{"formula": "(11-20)-oriented trigonal ordered Al0.5Ga0.5N surface", "sg": "P3m1, no. 156", "case": "4.7 Å thick", "xc": "GGA-PBEsol", "E_vac − E_CBM [eV]": 3.9}
{"formula": "(010)-oriented monoclinic GeSiN2O surface", "sg": "Cm, no. 8", "case": "7.5 Å thick", "xc": "PBE+D3", "E_vac − E_CBM [eV]": 4.9}